Simulation summary

Compound; Symmetry; Case; Method; Remark; E_form [eV]
InGa2AlAs4 (indium gallium aluminum arsenide); I-4, #82; neutral vacancy on the In sublattice, 40-atom cell, from the pure elements; HSE06; doubtful: it includes the strain energy of another functional's geometry; 4.54
Ru3RhPt2 intermetallic; P3m1, #156; neutral vacancy on the Pt sublattice (next to 9 Pt and 3 Ru), 54-atom cell, from the pure elements; PET-OMat-S (machine-learned potential); -; 1.01
FrRb2Ag3As2; R-3m; neutral F interstitial, 32-atom cell, from the pure elements; HSE06; doubtful: it includes the strain energy of another functional's geometry; -2.40
Fr2AgSbCl6; Fm-3m; neutral Cl vacancy, 30-atom cell, from the pure elements; r²SCAN+D3(BJ); -; 3.03